First-principles data

When ThCuRbS3 [Cmcm, no. 63] is calculated with r²SCAN+rVV10, the distance to the next valence band is 0.00 eV. We ran r²SCAN+rVV10 on C18H16Cl4N2O2 [P-1, no. 2] and found that its distance to the next valence band is 0.26 eV. When VTaAg6Se8 [P-4m2, no. 115] is calculated with r²SCAN+rVV10, the distance to the next valence band is 0.00 eV. When Ba2YScS5 [Cmc21] is calculated with r²SCAN+rVV10, the distance to the next valence band is 0.06 eV. We ran r²SCAN+rVV10 on BaLaCuTe3 [Cmcm] and found that its distance to the next valence band is 0.00 eV. We ran DFT (r2SCAN) on KSi [I41/acd, no. 142] and found that its distance to the next valence band is 0.12 eV. We ran DFT (r2SCAN) on TiTlNaO3 [C2/c, no. 15] and found that its distance to the next valence band is 0.03 eV. We ran DFT (r2SCAN) on GaTa(PO4)2(SO4) [Cc] and found that its distance to the next valence band is 0.07 eV. When KMgAlBr6 [P-31c] is calculated with r²SCAN+rVV10, the distance to the next valence band is 0.00 eV. When Na7O2Br3 [I4/mmm, no. 139] is calculated with DFT (r2SCAN), the distance to the next valence band is 0.00 eV. We ran r²SCAN+rVV10 on Sr2Mg2As3 [C2/m] and found that its distance to the next valence band is 0.40 eV. When CsTbZnS3 [Cmcm] is calculated with r²SCAN+rVV10, the distance to the next valence band is 0.00 eV. When CuGaW2O8 [C2/c] is calculated with DFT (r2SCAN), the distance to the next valence band is 0.00 eV. We ran DFT (r2SCAN) on La2HTe2F [P-6m2, no. 187] and found that its distance to the next valence band is 0.00 eV. We ran r²SCAN+rVV10 on In3Tl2NaBr6 [C2/m, no. 12] and found that its distance to the next valence band is 0.07 eV. When YK3Sb2Te6 [C2/m, no. 12] is calculated with r²SCAN+rVV10, the distance to the next valence band is 0.18 eV.